Calculated properties

Crystal; Space group; Functional; Result
Co1 Fe1 Ga2; #123; r²SCAN; "elastic tensor component C11 295 GPa; elastic tensor component C12 56.6 GPa; elastic tensor component C13 117 GPa; elastic tensor component C33 283 GPa; elastic tensor component C44 98.8 GPa; elastic tensor component C66 3.2 GPa"
Ca1 Cu4 Ge1; #216; r²SCAN; "elastic tensor component C11 142 GPa; elastic tensor component C12 81.6 GPa; elastic tensor component C44 48.8 GPa"